Formula  Case  Method  Remark  Result
the Σ5 (430)/(100)[001] asymmetric tilt grain boundary in bcc Mo  -  r2SCAN + Landauer transport  this method missed its lab check; may not be converged  specific resistance 0.943 fΩ m²; mean electron reflection probability (incident from the (430) grain) 52.1 %; mean electron reflection probability (incident from the (100) grain) 54.3 %; Landauer conductance per area 0.5644 ×10¹⁵ S/m²
the C40 TaSi2(0001) / 3.4 O atoms per nm² / C40 TaSi2(0001) junction  listed from the bottom up, close-packed rows parallel  PBEsol + Landauer transport  the same calculation in r2SCAN missed its lab check on sharp joins of pure metals; an idealized interface  specific resistance 2.27 fΩ m²; mean electron reflection probability 44.1 %; Landauer conductance per area 0.1941 ×10¹⁵ S/m²
asymmetric 50.1° grain boundary (2 -3 0)/(-2 8 -7) (Σ39) in CsCl-type IrAl  -  LAK + Landauer transport  the same calculation in r2SCAN missed its lab check on pure metals' clean boundaries; may not be converged  specific resistance 10.6 fΩ m²; mean electron reflection probability (incident from the (2 -3 0) grain) 75.2 %; mean electron reflection probability (incident from the (-2 8 -7) grain) 74.9 %; Landauer conductance per area 0.07049 ×10¹⁵ S/m²
Σ51 (117)[1-10] symmetric tilt grain boundary in fcc Rh  -  LAK + Landauer transport  the same calculation in r2SCAN missed its lab check  specific resistance 0.391 fΩ m²; mean electron reflection probability 48.4 %; Landauer conductance per area 1.238 ×10¹⁵ S/m²